rutile tin dioxide, In–Al complex (In_Sn–Al_Sn), charge -1, spin 1/2, about Cs symmetry, nucleus: Sn with 6 O at 2.05 to 2.07 Å, 4.83 Å from the atom with the most spin / DD-PBE0 on HSE06 geometries (remark: the isotropic part lacks core polarization) / isotropic ¹¹⁹Sn hyperfine coupling a 11.8 MHz / axial ¹¹⁹Sn hyperfine coupling b (A∥ = a + 2b) 0.40 MHz